Simulation summary

- Co4SiGe (P21/m), (010) surface, 3.7 Å film: SevenNet-l3i5 (machine-learned potential) surface energy 1.97 J/m2
- rock-salt BiLu, (001) face, 15.3 Å film: optB86b-vdW (remark: doubtful: it includes the strain energy of another functional's geometry) surface energy 0.67 J/m2
- NbC (P6₃/mmc), (0001) face, 6.7 Å film: DFT (PBE) surface energy 1.65 J/m2; vs measured: NbC (Fm-3m): mean surface energy 2.35 J/m²
- α-cristobalite-like CO2 (P41212), (001) surface, 5.6 Å film: DFT (PBEsol) surface energy -0.46 J/m2
- wilkmanite (Ni3Se4) (C2/m), (001) surface, 10.5 Å film: DFT (PBEsol) surface energy 1.04 J/m2
- Fe₂VTi (P4/mmm), (110) face, 6.1 Å film: PET-OMat-S (machine-learned potential) surface energy 2.37 J/m2
- PbSn4Se5 (I4/mmm), (100) surface, 6.3 Å film: MACE-MPA-0 (machine-learned potential) surface energy 0.41 J/m2
- Y₂O₃ (R3̄c), (0001) face, 7.6 Å film: MACE-MPA-0 (machine-learned potential) surface energy 1.37 J/m2; vs measured: Y2O3 (cubic, Ia-3): mean surface energy 1.66 J/m² (surface enthalpy)
- Al₂NP (P3m1), (112̄0) face, 8.7 Å film: LAK (remark: doubtful: it includes the strain energy of another functional's geometry) surface energy 0.38 J/m2
- Al4P2AsSb (R3m), (11-20) surface, 4.1 Å film: PBEsol+D3(BJ) (remark: doubtful: it includes the strain energy of another functional's geometry) surface energy 0.85 J/m2
- TaNO (C2/m), (001) surface, 19.2 Å film: DFT (PBE) (remark: doubtful: it includes the strain energy of another functional's geometry) surface energy 1.03 J/m2
- tetragonal BaFe2As2 (I4/mmm), (101) surface, 7.6 Å film: PET-OMat-S (machine-learned potential) surface energy 0.75 J/m2
- CaAl2Si2-type BaCd2As2 (P-3m1), (10-11) surface, 13.9 Å film: r2SCAN meta-GGA surface energy 0.73 J/m2
- La2Si3N4O3 (P-421m), (100) surface, 3.9 Å film: r2SCAN meta-GGA (remark: doubtful: it includes the strain energy of another functional's geometry) surface energy 1.73 J/m2
- monoclinic In₂Ge₂O₇, (110) face, 10.6 Å film: DFT-LDA (remark: doubtful: it includes the strain energy of another functional's geometry) surface energy 1.22 J/m2
- MoP₂ (C2/m), (100) face, 14.9 Å film: SevenNet-l3i5 (machine-learned potential) surface energy 1.37 J/m2